HSE gives Al1 Fe4 Si2 V1 (R-3m, No. 166) ((10-10) plane strained biaxially by -1.5%) a lowest zone-center optical phonon frequency (negative if imaginary) of 230.4 cm⁻¹.